Calculated properties

r2SCAN+rVV10 predicts that α-cristobalite SiO2(101) with 4.9 × 10^14 cm⁻² single silanols, after adsorbing 4.9 × 10^14 cm⁻² HCl (1.63 nm² cell) (remark: from a provisional projection) has a mean ICOHP of the intact back bonds to O before the modification (surface Si bonded to 1 Cl of the added atoms) of -9.00 eV and a mean ICOHP of the intact back bonds to O after the modification (surface Si bonded to 1 Cl of the added atoms) of -8.86 eV.
r2SCAN+rVV10 gives initially clean a-Al2O3 after O → 2 Cl exchange at 5.4 O sites per nm² (1.11 nm² cell) (remark: a rebuilt layer, which a real surface needn't reach; from a provisional projection; one patch of a glass that a learned potential made) a mean ICOHP of the intact back bonds to O before the modification (surface Al bonded to 1 Cl of the added atoms) of -5.73 eV and a mean ICOHP of the intact back bonds to O after the modification (surface Al bonded to 1 Cl of the added atoms) of -5.59 eV.